Relaxed structures from a DFT study of Ir(CH2CHCH2) adsorbed on Ir(100)

They can include metastable forms and reference structures, such as a clean host or a free molecule. Learned potentials proposed many of the starting structures, and made any amorphous part.

A slab (C3H5Ir81), relaxed in rev-vdW-DF2 with the first 48 atoms held:
89
Lattice="10.9144 0 0 0 10.9144 0 0 0 25" pbc="T T F"
Ir 0 0 6
Ir 2.729 0 6
Ir 5.457 0 6
Ir 8.186 0 6
Ir 0 2.729 6
Ir 2.729 2.729 6
Ir 5.457 2.729 6
Ir 8.186 2.729 6
Ir 0 5.457 6
Ir 2.729 5.457 6
Ir 5.457 5.457 6
Ir 8.186 5.457 6
Ir 0 8.186 6
Ir 2.729 8.186 6
Ir 5.457 8.186 6
Ir 8.186 8.186 6
Ir 1.364 1.364 7.929
Ir 4.093 1.364 7.929
Ir 6.822 1.364 7.929
Ir 9.55 1.364 7.929
Ir 1.364 4.093 7.929
Ir 4.093 4.093 7.929
Ir 6.822 4.093 7.929
Ir 9.55 4.093 7.929
Ir 1.364 6.822 7.929
Ir 4.093 6.822 7.929
Ir 6.822 6.822 7.929
Ir 9.55 6.822 7.929
Ir 1.364 9.55 7.929
Ir 4.093 9.55 7.929
Ir 6.822 9.55 7.929
Ir 9.55 9.55 7.929
Ir 0 0 9.859
Ir 2.729 0 9.859
Ir 5.457 0 9.859
Ir 8.186 0 9.859
Ir 0 2.729 9.859
Ir 2.729 2.729 9.859
Ir 5.457 2.729 9.859
Ir 8.186 2.729 9.859
Ir 0 5.457 9.859
Ir 2.729 5.457 9.859
Ir 5.457 5.457 9.859
Ir 8.186 5.457 9.859
Ir 0 8.186 9.859
Ir 2.729 8.186 9.859
Ir 5.457 8.186 9.859
Ir 8.186 8.186 9.859
Ir 1.359 1.374 11.837
Ir 4.083 1.372 11.825
Ir 6.817 1.367 11.824
Ir 9.548 1.364 11.822
Ir 1.363 4.094 11.828
Ir 4.093 4.097 11.819
Ir 6.825 4.088 11.835
Ir 9.555 4.085 11.841
Ir 1.373 6.824 11.811
Ir 4.103 6.835 11.792
Ir 6.827 6.82 11.806
Ir 9.56 6.811 11.818
Ir 1.37 9.549 11.811
Ir 9.546 9.539 11.796
Ir 4.091 9.558 11.808
Ir 6.815 9.55 11.805
Ir 2.731 0.001 13.639
Ir 5.435 2.729 13.644
Ir 5.46 5.474 13.633
Ir 8.187 5.479 13.633
Ir 0 8.182 13.628
Ir 2.742 8.191 13.633
Ir 5.461 8.191 13.631
Ir 8.183 8.19 13.632
Ir 5.455 10.912 13.636
Ir 8.171 10.881 13.627
Ir 10.905 10.867 13.621
Ir 2.747 2.747 13.715
Ir 8.175 2.722 13.693
Ir 0.019 5.505 13.708
Ir 2.787 5.511 13.691
Ir 10.803 2.58 13.837
Ir 1.261 4.057 15.309
C 8.628 2.738 15.781
C 10.064 2.375 15.942
H 10.235 1.298 16.077
H 7.943 1.992 16.212
H 8.395 3.746 16.154
C 0.057 3.23 16.763
H 10.469 4.06 17.288
H 0.71 2.658 17.444

A slab (C3H5Ir81), relaxed in rev-vdW-DF2 with the first 48 atoms held:
89
Lattice="10.9144 0 0 0 10.9144 0 0 0 25" pbc="T T F"
Ir 0 0 6
Ir 2.729 0 6
Ir 5.457 0 6
Ir 8.186 0 6
Ir 0 2.729 6
Ir 2.729 2.729 6
Ir 5.457 2.729 6
Ir 8.186 2.729 6
Ir 0 5.457 6
Ir 2.729 5.457 6
Ir 5.457 5.457 6
Ir 8.186 5.457 6
Ir 0 8.186 6
Ir 2.729 8.186 6
Ir 5.457 8.186 6
Ir 8.186 8.186 6
Ir 1.364 1.364 7.929
Ir 4.093 1.364 7.929
Ir 6.822 1.364 7.929
Ir 9.55 1.364 7.929
Ir 1.364 4.093 7.929
Ir 4.093 4.093 7.929
Ir 6.822 4.093 7.929
Ir 9.55 4.093 7.929
Ir 1.364 6.822 7.929
Ir 4.093 6.822 7.929
Ir 6.822 6.822 7.929
Ir 9.55 6.822 7.929
Ir 1.364 9.55 7.929
Ir 4.093 9.55 7.929
Ir 6.822 9.55 7.929
Ir 9.55 9.55 7.929
Ir 0 0 9.859
Ir 2.729 0 9.859
Ir 5.457 0 9.859
Ir 8.186 0 9.859
Ir 0 2.729 9.859
Ir 2.729 2.729 9.859
Ir 5.457 2.729 9.859
Ir 8.186 2.729 9.859
Ir 0 5.457 9.859
Ir 2.729 5.457 9.859
Ir 5.457 5.457 9.859
Ir 8.186 5.457 9.859
Ir 0 8.186 9.859
Ir 2.729 8.186 9.859
Ir 5.457 8.186 9.859
Ir 8.186 8.186 9.859
Ir 1.362 1.361 11.812
Ir 4.094 1.362 11.814
Ir 6.822 1.364 11.826
Ir 9.547 1.365 11.819
Ir 1.363 4.096 11.822
Ir 4.093 4.091 11.823
Ir 6.821 4.096 11.824
Ir 9.549 4.093 11.823
Ir 1.365 6.824 11.817
Ir 4.091 6.826 11.809
Ir 6.823 6.817 11.836
Ir 9.559 6.831 11.804
Ir 1.365 9.55 11.817
Ir 6.822 9.546 11.825
Ir 4.092 9.551 11.816
Ir 9.552 9.554 11.815
Ir 0.002 0 13.64
Ir 2.726 0.001 13.639
Ir 0.005 2.726 13.637
Ir 2.723 2.723 13.635
Ir 2.733 5.462 13.636
Ir 10.91 5.464 13.636
Ir 0.001 8.188 13.638
Ir 2.728 8.186 13.639
Ir 5.45 8.185 13.64
Ir 8.195 8.184 13.638
Ir 5.452 10.913 13.639
Ir 8.189 10.913 13.638
Ir 5.43 2.704 13.687
Ir 8.2 2.707 13.693
Ir 5.445 5.468 13.697
Ir 8.195 5.473 13.701
Ir 6.858 4.075 15.404
H 4.582 3.168 16.905
C 5.505 3.725 17.071
H 6.765 1.938 17.213
H 8.896 3.297 17.22
C 7.929 3.801 17.248
C 6.727 3.028 17.289
H 5.377 4.74 17.467
H 7.94 4.809 17.683

A slab (C3H5Ir81), relaxed in rev-vdW-DF2 with the first 48 atoms held:
89
Lattice="10.9144 0 0 0 10.9144 0 0 0 25" pbc="T T F"
Ir 0 0 6
Ir 2.729 0 6
Ir 5.457 0 6
Ir 8.186 0 6
Ir 0 2.729 6
Ir 2.729 2.729 6
Ir 5.457 2.729 6
Ir 8.186 2.729 6
Ir 0 5.457 6
Ir 2.729 5.457 6
Ir 5.457 5.457 6
Ir 8.186 5.457 6
Ir 0 8.186 6
Ir 2.729 8.186 6
Ir 5.457 8.186 6
Ir 8.186 8.186 6
Ir 1.364 1.364 7.929
Ir 4.093 1.364 7.929
Ir 6.822 1.364 7.929
Ir 9.55 1.364 7.929
Ir 1.364 4.093 7.929
Ir 4.093 4.093 7.929
Ir 6.822 4.093 7.929
Ir 9.55 4.093 7.929
Ir 1.364 6.822 7.929
Ir 4.093 6.822 7.929
Ir 6.822 6.822 7.929
Ir 9.55 6.822 7.929
Ir 1.364 9.55 7.929
Ir 4.093 9.55 7.929
Ir 6.822 9.55 7.929
Ir 9.55 9.55 7.929
Ir 0 0 9.859
Ir 2.729 0 9.859
Ir 5.457 0 9.859
Ir 8.186 0 9.859
Ir 0 2.729 9.859
Ir 2.729 2.729 9.859
Ir 5.457 2.729 9.859
Ir 8.186 2.729 9.859
Ir 0 5.457 9.859
Ir 2.729 5.457 9.859
Ir 5.457 5.457 9.859
Ir 8.186 5.457 9.859
Ir 0 8.186 9.859
Ir 2.729 8.186 9.859
Ir 5.457 8.186 9.859
Ir 8.186 8.186 9.859
Ir 1.359 1.368 11.805
Ir 4.088 1.369 11.803
Ir 6.824 1.363 11.816
Ir 9.552 1.361 11.808
Ir 1.363 4.092 11.808
Ir 4.098 4.102 11.821
Ir 6.821 4.093 11.819
Ir 9.555 4.085 11.803
Ir 1.359 6.82 11.815
Ir 4.1 6.827 11.841
Ir 6.821 6.829 11.836
Ir 9.544 6.818 11.82
Ir 4.097 9.544 11.832
Ir 6.81 9.539 11.844
Ir 9.541 9.549 11.817
Ir 1.357 9.554 11.805
Ir 0.003 0.004 13.636
Ir 2.714 0.017 13.629
Ir 5.445 0.035 13.631
Ir 8.19 0 13.633
Ir 0.005 2.724 13.634
Ir 2.726 2.729 13.634
Ir 5.452 2.726 13.634
Ir 8.194 2.723 13.631
Ir 0.005 5.447 13.635
Ir 2.721 5.447 13.636
Ir 2.679 8.189 13.625
Ir 10.907 8.19 13.632
Ir 5.447 5.431 13.689
Ir 8.216 5.389 13.703
Ir 8.214 8.219 13.71
Ir 5.355 8.26 13.828
Ir 6.956 6.821 15.346
C 4.736 8.5 15.903
H 3.636 8.594 15.944
H 5.204 9.437 16.24
H 4.565 6.439 16.636
C 5.248 7.294 16.578
C 6.458 7.265 17.345
H 6.95 8.204 17.624
H 6.632 6.434 18.035

A slab (C3H5Ir81), relaxed in rev-vdW-DF2 with the first 48 atoms held:
89
Lattice="10.9144 0 0 0 10.9144 0 0 0 25" pbc="T T F"
Ir 0 0 6
Ir 2.729 0 6
Ir 5.457 0 6
Ir 8.186 0 6
Ir 0 2.729 6
Ir 2.729 2.729 6
Ir 5.457 2.729 6
Ir 8.186 2.729 6
Ir 0 5.457 6
Ir 2.729 5.457 6
Ir 5.457 5.457 6
Ir 8.186 5.457 6
Ir 0 8.186 6
Ir 2.729 8.186 6
Ir 5.457 8.186 6
Ir 8.186 8.186 6
Ir 1.364 1.364 7.929
Ir 4.093 1.364 7.929
Ir 6.822 1.364 7.929
Ir 9.55 1.364 7.929
Ir 1.364 4.093 7.929
Ir 4.093 4.093 7.929
Ir 6.822 4.093 7.929
Ir 9.55 4.093 7.929
Ir 1.364 6.822 7.929
Ir 4.093 6.822 7.929
Ir 6.822 6.822 7.929
Ir 9.55 6.822 7.929
Ir 1.364 9.55 7.929
Ir 4.093 9.55 7.929
Ir 6.822 9.55 7.929
Ir 9.55 9.55 7.929
Ir 0 0 9.859
Ir 2.729 0 9.859
Ir 5.457 0 9.859
Ir 8.186 0 9.859
Ir 0 2.729 9.859
Ir 2.729 2.729 9.859
Ir 5.457 2.729 9.859
Ir 8.186 2.729 9.859
Ir 0 5.457 9.859
Ir 2.729 5.457 9.859
Ir 5.457 5.457 9.859
Ir 8.186 5.457 9.859
Ir 0 8.186 9.859
Ir 2.729 8.186 9.859
Ir 5.457 8.186 9.859
Ir 8.186 8.186 9.859
Ir 1.365 1.364 11.817
Ir 4.091 1.36 11.813
Ir 6.825 1.369 11.821
Ir 9.554 1.37 11.815
Ir 1.359 4.089 11.815
Ir 4.088 4.086 11.808
Ir 6.819 4.097 11.828
Ir 9.549 4.094 11.818
Ir 1.36 6.818 11.821
Ir 4.091 6.819 11.823
Ir 6.825 6.817 11.822
Ir 9.547 6.824 11.828
Ir 4.103 9.54 11.829
Ir 1.369 9.552 11.813
Ir 6.824 9.552 11.823
Ir 9.557 9.556 11.808
Ir 0.002 0.002 13.638
Ir 2.73 -0.001 13.639
Ir 5.457 0.007 13.641
Ir 8.194 0.002 13.633
Ir 0.002 2.727 13.64
Ir 2.727 2.727 13.639
Ir 5.447 2.722 13.638
Ir 8.188 2.733 13.637
Ir 2.727 5.449 13.633
Ir 10.911 5.456 13.637
Ir 0.006 8.196 13.638
Ir 2.722 8.187 13.64
Ir 5.412 5.439 13.686
Ir 8.19 5.454 13.721
Ir 5.448 8.196 13.68
Ir 8.205 8.231 13.684
Ir 6.893 6.75 15.41
H 4.563 7.219 16.717
H 6.413 9.085 16.705
C 5.379 6.542 16.983
C 7.101 8.278 16.971
H 5.079 5.522 17.231
H 8.12 8.588 17.207
C 6.609 7.047 17.499
H 7.26 6.406 18.102

A slab (C3H5Ir81), relaxed in rev-vdW-DF2 with the first 48 atoms held:
89
Lattice="10.9144 0 0 0 10.9144 0 0 0 25" pbc="T T F"
Ir 0 0 6
Ir 2.729 0 6
Ir 5.457 0 6
Ir 8.186 0 6
Ir 0 2.729 6
Ir 2.729 2.729 6
Ir 5.457 2.729 6
Ir 8.186 2.729 6
Ir 0 5.457 6
Ir 2.729 5.457 6
Ir 5.457 5.457 6
Ir 8.186 5.457 6
Ir 0 8.186 6
Ir 2.729 8.186 6
Ir 5.457 8.186 6
Ir 8.186 8.186 6
Ir 1.364 1.364 7.929
Ir 4.093 1.364 7.929
Ir 6.822 1.364 7.929
Ir 9.55 1.364 7.929
Ir 1.364 4.093 7.929
Ir 4.093 4.093 7.929
Ir 6.822 4.093 7.929
Ir 9.55 4.093 7.929
Ir 1.364 6.822 7.929
Ir 4.093 6.822 7.929
Ir 6.822 6.822 7.929
Ir 9.55 6.822 7.929
Ir 1.364 9.55 7.929
Ir 4.093 9.55 7.929
Ir 6.822 9.55 7.929
Ir 9.55 9.55 7.929
Ir 0 0 9.859
Ir 2.729 0 9.859
Ir 5.457 0 9.859
Ir 8.186 0 9.859
Ir 0 2.729 9.859
Ir 2.729 2.729 9.859
Ir 5.457 2.729 9.859
Ir 8.186 2.729 9.859
Ir 0 5.457 9.859
Ir 2.729 5.457 9.859
Ir 5.457 5.457 9.859
Ir 8.186 5.457 9.859
Ir 0 8.186 9.859
Ir 2.729 8.186 9.859
Ir 5.457 8.186 9.859
Ir 8.186 8.186 9.859
Ir 1.363 1.362 11.817
Ir 4.084 1.354 11.803
Ir 6.819 1.369 11.836
Ir 9.552 1.36 11.81
Ir 1.366 4.09 11.822
Ir 4.094 4.093 11.823
Ir 6.822 4.09 11.824
Ir 9.55 4.095 11.823
Ir 1.366 6.824 11.812
Ir 4.096 6.82 11.819
Ir 6.821 6.822 11.825
Ir 9.549 6.824 11.813
Ir 1.363 9.55 11.817
Ir 4.091 9.547 11.815
Ir 6.821 9.554 11.824
Ir 9.551 9.55 11.816
Ir 0.001 0 13.639
Ir 5.448 0.001 13.638
Ir 8.192 0.001 13.64
Ir 2.734 2.722 13.635
Ir 10.91 2.724 13.636
Ir 0.006 5.463 13.636
Ir 2.724 5.46 13.637
Ir 0.002 8.184 13.639
Ir 2.726 8.185 13.64
Ir 5.454 8.188 13.639
Ir 8.191 8.188 13.638
Ir 2.727 10.912 13.638
Ir 5.448 2.712 13.701
Ir 8.197 2.719 13.698
Ir 5.443 5.478 13.692
Ir 8.213 5.483 13.687
Ir 6.786 4.112 15.404
H 9.044 5.044 16.923
C 8.124 4.48 17.081
C 5.698 4.386 17.239
H 4.728 4.883 17.201
H 6.849 6.258 17.204
C 6.894 5.169 17.286
H 8.256 3.467 17.481
H 5.692 3.38 17.677
